Crystal, Space group, Functional, Formation energy per atom [eV/atom], experiment
Ni5Cu2Ga, "I4/mmm, No. 139", r2SCAN, -0.11, -
EuNiN, "P4_2/mmc, No. 131", r2SCAN, -0.82, -
Pd2Te, "I4/mmm, No. 139", r2SCAN, -0.24, -
Na5AgI6, C2/m, r2SCAN+rVV10, -1.26, -
C9H9NO2S, "P-1, No. 2", r2SCAN+rVV10, -0.16, -
Li2IrAgH6, "P-3m1, No. 164", r2SCAN, -0.32, -
C15H8FNO2, "P-1, No. 2", r2SCAN+rVV10, -0.20, -
AgGaIBr3, "P1, No. 1", r2SCAN+rVV10, -0.70, -
Zr4AlC2Se, "P-6m2, No. 187", r2SCAN, -1.06, -
BaMg2Sb2, "I4/mmm, No. 139", r2SCAN+rVV10, -0.92, -
Hf4Cu2O, Fd-3m, r2SCAN, -0.93, -
Hf2Ti3N4, P-3m1, r2SCAN, -1.73, -
Ni14CuZn, "Amm2, No. 38", r2SCAN, 0.00, -
FeV2O6, "P4_2nm, No. 102", r2SCAN+U, -2.14, FeV2O6 (phase not stated): formation enthalpy = -1899 kJ/mol (298 K)
Pr2Ti3O8Cl2, Pbcn, r2SCAN, -3.35, -
LaErTe3, "Cmcm, No. 63", r2SCAN+rVV10, -1.77, -
Mg2HfNi9, "R-3m, No. 166", r2SCAN, -0.22, -
Y2NiGa3, "Pmm2, No. 25", r2SCAN, -0.70, -
Cr2Ni6Pt, "C2/m, No. 12", r2SCAN, -0.03, -
LaY6Te8, "Fm-3m, No. 225", r2SCAN+rVV10, -1.65, -
Ti8NiRh3, "P4/mmm, No. 123", r2SCAN, -0.57, -
Cr3Ni7, "C2/m, No. 12", r2SCAN, 0.03, -
WMo11, "Immm, No. 71", r2SCAN, 0.00, -
Na2Cd2PoO6, "C2/m, No. 12", r2SCAN, -1.29, -